DFT results

| Formula | Case | Theory | Remark | Proportion of the band due to the named motion [%] |
|---|---|---|---|---|
| α-cristobalite SiO2(101) surface with 4.9 single silanol groups per nm² | band of the torsion of OH bonded to Hf (one mode per cell) at the reacting site before the step Hf-O-H* + SiCl4 → Hf-O-SiCl3* + HCl (earlier: HfCl4 binds at O-H and loses Cl as HCl, then H2O replaces the grafted group's Cl with OH, releasing HCl (three times)), lateral cell size 1.6 nm² | r2SCAN+rVV10 | less sure, as it couples to atoms that were held | 79 |
| pristine Si(001)(2×1) | band of the twist of SiH2 bonded to C and Si (mixed with the rock of CH3 bonded to Si; one mode per cell) at the reacting site after the step SiH3CH3(g) → SiH2CH3* + H* (at the two atoms of one dimer (bare Si and bare Si)), lateral cell size 2.4 nm² | r2SCAN+rVV10 | the product may have lower forms | 68 |